First-principles data

cubic Cu7Ge (copper germanide) (Fm-3m), bismuth substituting for germanium, 1 in 4 by DFT-r2SCAN (remark: doubtful) → ΔE_sub 1.68 eV